DFT results

Li5SbO5 in C2/m, gap: HSE06 by the Bethe-Salpeter equation (on r2SCAN's bands, from HSE06's gap) => photon energy of the first bright exciton (counted from HSE06's gap) 4.86 eV
potassium magnesium sulfide (K2MgS2) in Ibam, gap: HSE06 by the Bethe-Salpeter equation (on r2SCAN's bands, from HSE06's gap) => photon energy of the first bright exciton (counted from HSE06's gap) 3.74 eV
ilmenite-type zinc metatitanate in R-3, gap: HSE06 by the Bethe-Salpeter equation (on r2SCAN's bands, from HSE06's gap) => photon energy of the first bright exciton (counted from HSE06's gap) 4.36 eV
Y6WO12 in R-3, gap: HSE06 by the Bethe-Salpeter equation (on r2SCAN's bands, from HSE06's gap) => photon energy of the first bright exciton (counted from HSE06's gap) 3.88 eV
Al2SeS2 in I41md, gap: HSE06 by the Bethe-Salpeter equation (on r2SCAN's bands, from HSE06's gap) => photon energy of the first bright exciton (counted from HSE06's gap) 3.60 eV
lutetium bismuth oxide (LuBi3O6) in R-3, gap: HSE06 by the Bethe-Salpeter equation (on r2SCAN's bands, from HSE06's gap) => photon energy of the first bright exciton (counted from HSE06's gap) 3.20 eV
Ruddlesden-Popper Ca3Ti2O7, gap: HSE06 by the Bethe-Salpeter equation (on r2SCAN's bands, from HSE06's gap) => photon energy of the first bright exciton (counted from HSE06's gap) 3.68 eV
SbB3O6 in C2, gap: HSE06 by the Bethe-Salpeter equation (on r2SCAN's bands, from HSE06's gap) => photon energy of the first bright exciton (counted from HSE06's gap) 4.81 eV
Ti3SnO8 in P2, gap: HSE06 by the Bethe-Salpeter equation (on r2SCAN's bands, from HSE06's gap) => photon energy of the first bright exciton (counted from HSE06's gap) 3.67 eV
La3GaO6 in Cmc21, gap: HSE06 by the Bethe-Salpeter equation (on r2SCAN's bands, from HSE06's gap) => photon energy of the first bright exciton (counted from HSE06's gap) 5.06 eV
barium bismuth niobium oxide (Ba2BiNbO6) in R-3, gap: HSE06 by the Bethe-Salpeter equation (on r2SCAN's bands, from HSE06's gap) => photon energy of the first bright exciton (counted from HSE06's gap) 3.02 eV
K4SiSe4 in P42/nmc, gap: HSE06 by the Bethe-Salpeter equation (on r2SCAN's bands, from HSE06's gap) => photon energy of the first bright exciton (counted from HSE06's gap) 2.99 eV